WC predicts that a sheet of B2PN (biaxial in-plane strain ε = +1.5%) has an electron affinity of 3.30 eV.
TPSS gives a sheet of InGaS2 (on the lattice of InGaSe2) (remark: doubtful) an electron affinity of 4.89 eV.
MS2 gives a sheet of BN (+2.25% biaxial strain in its plane) an electron affinity of 1.00 eV.
GGA-PBEsol predicts that a sheet of W3S4Se2 (remark: doubtful) has an electron affinity of 3.40 eV.
rSCAN gives a sheet of TiS2 (on the lattice of TiSe2) an electron affinity of 5.80 eV.
GGA-PBEsol gives a sheet of HfPtSe2Te2 (biaxial in-plane strain ε = +1.5%) (remark: doubtful) an electron affinity of 4.65 eV.
HSE06@PBE gives a sheet of platinum(IV) sulfide (PtS2) an electron affinity of 4.32 eV.
PW91 predicts that a sheet of GeSc2Se2Te2 (remark: doubtful) has an electron affinity of 4.98 eV.
GGA-PBE gives a sheet of Bi2SeTe2 an electron affinity of 4.61 eV.
PBE0@PBE gives a sheet of WSTe (remark: doubtful) an electron affinity of 2.49 eV.
GGA-PBE predicts that a sheet of WSSe (remark: doubtful) has an electron affinity of 3.36 eV.
r²SCAN predicts that a sheet of ordered PbS0.25Se0.25Te0.5 (remark: doubtful) has an electron affinity of 4.00 eV.
HSE06@PBE predicts that a sheet of indium monoselenide (InSe) (biaxial in-plane strain ε = -0.75%) has an electron affinity of 4.27 eV.
HSE06@PBE predicts that a sheet of GaS (+1.5% uniaxial strain in its plane, at right angles to a shortest lattice vector) has an electron affinity of 3.51 eV.
DFT-LDA predicts that a sheet of indium monosulfide (InS) (lattice fixed to that of InSe) has an electron affinity of 4.09 eV.
DFT-LDA predicts that a sheet of HfZrS4 has an electron affinity of 5.48 eV.
PBEsol+SOC gives a sheet of H2CdO2 (biaxial in-plane strain ε = -1%) an electron affinity of 2.06 eV.
HSE gives a sheet of BiSb3Te6 an electron affinity of 4.19 eV.
GGA-PBE predicts that a sheet of tin(IV) selenide (SnSe2) (lattice fixed to that of SnS2) has an electron affinity of 5.01 eV.
HSEsol gives a sheet of CrMoO6 (remark: doubtful: the run may have ended in a false, metastable or unconverged electronic or spin state) an electron affinity of 7.67 eV.
DFT-LDA gives a sheet of ordered MoSe0.5S1.5 (remark: doubtful) an electron affinity of 4.02 eV.
HSEsol gives a sheet of InScS3 (remark: doubtful) an electron affinity of 4.42 eV.
HSEsol predicts that a sheet of tungsten telluride (WTe2) has an electron affinity of 3.40 eV.
HSE06@PBE predicts that a sheet of ordered Cd0.5Zn0.5F2 has an electron affinity of 4.36 eV.